Simulation summary

GaTaO₄ (No. 18)
functional: r²SCAN
net magnetization: 0.00 μB per atom